Task: estimate the DFT (PBEsol) result for stannite copper manganese tin sulfide (+1% uniaxial deformation along [001]).
Answer: strain averaged over the two transverse directions -0.388 %